{"formula": "amorphous In-Ga-Zn oxide (In:Ga:Zn = 1:4:1)", "case": "O atom (bonded to 3 Ga at 1.84 to 1.95 Å), defect-free, quenched sample 2", "xc": "r2SCAN", "remark": "such values missed their lab check; a learned potential made the glass", "C_Q (e²qQ/h) of ¹⁷O [MHz]": 5.91, "quadrupolar asymmetry parameter ηQ": 0.59}
{"formula": "pyridine adsorbed on amorphous SiO2 with 4.1 F per nm²", "case": "coverage 0.69 per nm², intact", "xc": "HSE06-D3//r²SCAN+rVV10", "remark": "not checked against measurements; one small patch, and a learned potential made the glass; the surface is metastable, as it has a lower form", "adsorption energy, negative when adsorption is favourable [eV]": -0.67}
{"formula": "isolated Pb atom on a suspended pristine 1T-SnS2 monolayer", "xc": "r²SCAN+rVV10", "remark": "not checked against measurements; may not be converged; the highest hop lies on one face, not in the crossing", "barrier to cross the sheet from its landing position [eV]": 1.96}
{"formula": "dissociation of adsorbed CH3O into adsorbed HCHO and an adsorbed H atom on Si-terminated PtSi(011) (axes b < a < c)", "xc": "rev-vdW-DF2", "dTS(C-H), breaking bond [Å]": 2.00, "rigid-slab imaginary frequency at the first-order saddle point, given as a positive number [cm⁻¹]": 433, "transition-state net Bader charge of the adsorbate [e]": -0.98, "ΔZPE‡ (forward) [eV]": -0.17}